formula, case, theory, remark, lower limit of log10 of the uptake rate on O-covered Ru over that on SiO2 (250 °C), lower limit of log10 of the uptake rate on O-covered Ru over that on SiO2 (350 °C), upper limit of log10 of the uptake rate on O-covered Ru over that on SiO2 (250 °C), upper limit of log10 of the uptake rate on O-covered Ru over that on SiO2 (350 °C)
"Ru(0001), with a quarter layer of O in hcp hollows (2×2) versus amorphous SiO2 with 4.1 OH per nm²", "initial uptake of tricarbonyl(trimethylenemethane)ruthenium with no inhibitor, precursor at 10 Pa", transition-state theory on r2SCAN+rVV10 (no better than guessing on published processes), "this method missed its lab check on sticking probabilities; first steps on ideal surfaces, not a film's selectivity; one patch of a glass that a learned potential made; the limits are for a further step that takes 1 s or no time; the reference surface relaxed to a lower form; the slab has a lower form; this approach missed its lab check on selectivity; uptake on O-covered Ru may be too high", 7.3, 7.0, 8.8, 10.3